Computed values

| compound | space group | system | method | remark | result |
|---|---|---|---|---|---|
| YTa2N4 | Cmcm | O substituting for N (next to 3 Ta and 2 Y), 1 in 24 | MACE-MPA-0 (machine-learned potential) | - | ΔE$_{sub}$ -2.52 eV |
| Hf$_{2}$GaN | R-3m, No. 166 | (11-20) surface plane, 4.8 Å thick | DFT (PBEsol) | - | calculated electronic band gap 0.00 eV |
| LaCu$_{2}$F$_{6}$ | C2/m, No. 12 | (110) surface plane, 7.4 Å thick | WC | - | largest atomic spin magnetic moment 0.436 μB |
| ordered Rb$_{1.5}$K$_{0.5}$AuSb | Pm, No. 6 | Na$_{\mathrm{Rb}}$ center (site 1 of 3), sublattice concentration 1/12 | PET-MAD-S 1.6 (machine-learned potential) | - | ΔE$_{sub}$ 0.36 eV |
| CuInSn | P42/mmc | (101) surface, 14.6 Å film | HSE06 hybrid DFT | doubtful: it includes the strain energy of another functional's geometry | E$_{surf}$ 0.61 J/m2 |
| Ta$_{3}$V$_{3}$Si$_{2}$Ge | P-6, No. 174 | - | PBEsol+DMFT | - | largest persistent d-electron local moment in the paramagnet 0.547 μB; highest instantaneous on-site magnetic moment of the d electrons 1.917 μB; quasi-particle mass in units of the bare band mass 1.398 |
| Mn$_{3}$Fe | - | (0001)-cut slab, thickness ≈ 12 Å, indexed as {0001} in the underlying hexagonal cell, Co substituted for the outermost Fe | DFT (PBEsol) | - | mean NN distance 2.325 Å; thickness between the outermost atoms 9.718 Å; substituent–host nearest-neighbor distance in the film 2.358 Å |
| Hf3Cr2N5 | I4/mmm | (110) surface, 8.8 Å film | r²SCAN+rVV10 | - | DOS near E$_{F}$ (about ±0.2 eV) 0.183 states/eV per atom; largest atomic spin magnetic moment 3.188 μB |
| CoNiAgAl3 | I4/mmm | - | DFT (PBEsol) | - | mean atomic volume 13.0 Å³/atom |
| SrAl4O7 | C2/c | Hg substituting for Al (site 1 of 2), 1 in 16 | r2SCAN meta-GGA | - | total spin magnetic moment of the cell 1 μB; largest atomic spin magnetic moment 0.184 μB |
| TaW$_{3}$S$_{7}$Se | Cm, No. 8 | - | r²SCAN+D3(BJ) | - | DOS near E$_{F}$ (about ±0.4 eV) 0.247 states/eV per atom |
| BaV$_{2}$CoO$_{8}$ | P-3, No. 147 | - | HISS | doubtful: the run may have ended in a false, metastable or unconverged electronic or spin state | largest atomic spin magnetic moment 1.208 μB |
| NiPd$_{7}$Cu$_{2}$Ag$_{2}$ | P1, No. 1 | - | DFT (PBEsol) | - | DOS near E$_{F}$ (about ±0.4 eV) 1.268 states/eV per atom; spin polarization P close to the Fermi level -20.34 %; largest atomic spin magnetic moment 0.711 μB; mixing energy relative to Pd$_{4}$CuAg and Ni$_{4}$CuAg in the C2/m structure 4.647 meV per atom |
| Cu$_{2}$NiAsS$_{4}$ | I-42m, No. 121 | (100) surface plane, 13.0 Å thick | HSE06 hybrid DFT | - | DOS near E$_{F}$ (about ±0.2 eV) 0.210 states/eV per atom |
| Sc$_{2}$RuNi | P4/mmm, No. 123 | (110) surface plane, 9.0 Å thick | DFT-LDA | - | DOS near E$_{F}$ (about ±0.2 eV) 0.775 states/eV per atom |
| Zr$_{3}$TiVGe$_{3}$ | P-31m, No. 162 | As$_{\mathrm{Ge}}$ center, sublattice concentration 1/12 | DFT (PBEsol) | - | ΔE$_{sub}$ -0.49 eV |